At the r2SCAN+D4 level, CdSb2O4 (C2/m) shows a hole mass in the lightest direction of 0.61 mₑ, a hole mass in the heaviest direction of 21.83 mₑ, a density-of-states mass of the holes of 1.86 mₑ, a holes' distance to the next band at their edge of 0.16 eV, a holes' least distance to the next band, among the states near their edge of 0.11 eV and a distance from the holes' edge to the other spin's of 0.00 eV.

At the a calculation of effective masses (r2SCAN on HSE06+D3's structure, without spin-orbit coupling) level, Li4B3N3Te2 (P321) shows a hole mass in the lightest direction of 0.69 mₑ, a hole mass in the heaviest direction of 33.29 mₑ, a density-of-states mass of the holes of 1.95 mₑ, a holes' distance to the next band at their edge of 0.04 eV and a holes' least distance to the next band, among the states near their edge of 0.00 eV.

According to a calculation of effective masses (r2SCAN on HSE06+D3's structure, without spin-orbit coupling), CaPb(BO3)2 (R-3) has a hole mass in the lightest direction of 2.01 mₑ, a hole mass in the heaviest direction of 6.62 mₑ, a holes' distance to the next band at their edge of 0.49 eV, an electrons' least distance to the next band, among the states near their edge of 4.45 eV and a holes' least distance to the next band, among the states near their edge of 0.10 eV.

At the a calculation of effective masses (r2SCAN on HSE06+D3's structure, without spin-orbit coupling) level, Li2PbO3 (lithium metaplumbate) (C2/c) shows a hole mass in the lightest direction of 0.75 mₑ, a hole mass in the heaviest direction of 4.01 mₑ, a holes' distance to the next band at their edge of 0.20 eV, an electrons' least distance to the next band, among the states near their edge of 3.73 eV and a holes' least distance to the next band, among the states near their edge of 0.02 eV.